Calculated properties

[PET-OMAD-S (machine-learned potential)] orthorhombic ZnWSe₄ (zinc tungsten selenide) (P2₁2₁2): energy relative to the P2/c order = -19.89 meV/atom